compound & symmetry & system & method & result \\
\hline
trigonal Sb2Te3 & P-3m1 & CB electrons & HSE06 + spin-orbit coupling & thermopower at 900 K for a doping level of 1e+18 cm⁻³ -28 uV/K; thermopower at 900 K for a doping level of 1e+19 cm⁻³ -153 uV/K; thermopower at 900 K for a doping level of 1e+20 cm⁻³ -168 uV/K; thermopower at 900 K for a doping level of 1e+21 cm⁻³ -123 uV/K \\
AgScW2O8 & C2/c & at 300 K & DFT-r2SCAN & median heat-carrier MFP 22 nm; median phonon group velocity (heat-carrying modes) 2.3 km s⁻¹; τ_median of heat-conducting phonons 8.7 ps \\